Computed values

H₄MnSb₃NS₆ (space group R3) | DFT (PBEsol) (remark: without LO-TO splitting) | maximum zone-center phonon frequency (no LO-TO splitting) 3215 cm^-1
zinc nitride (Zn₃N₂) (space group I4/mmm), same cell size and shape as Mn₃N₂ | r2SCAN meta-GGA | calculated energy gap 0.00 eV [measured: Zn3N2 (Ia-3): optical gap = 1.52 eV (film, direct transition assumed, optical absorption)]
AgCu₃O₄ (space group Fmmm) | DFT (PBEsol) | volume per atom 11.5 Å³/atom
IrBiS (space group P213), -3.6% uniaxial strain along [001] | HSE06 hybrid DFT | volume per atom 18.9 Å³/atom
Li₄OBr₂ (space group I4/mmm), (110) plane strained biaxially by -1% | HSE06 hybrid DFT | effective mass of electrons 0.42 m_0
ZnTiSc₂N (space group P4/mmm) | HSE06 hybrid DFT | average DOS within approximately ±0.2 eV of the Fermi level 0.291 states/eV per atom
yttrium(III) chloride (YCl₃) (space group Pmmn) | mBJ | threshold energy for strong absorption (10 per micrometer) 5.532 eV | reflectivity R(λ = 589 nm) 7.254 % | real part of the complex refractive index at 589 nm 1.737 | optical constant k at λ = 589 nm 0.000 | real part of the complex refractive index at 193 nm 2.329 | optical constant k at λ = 193 nm 0.244
NiPd₃Mn₂ (space group C2/m), uniaxially strained by -0.8% along [010] | DFT (PBEsol) | volume per atom 13.6 Å³/atom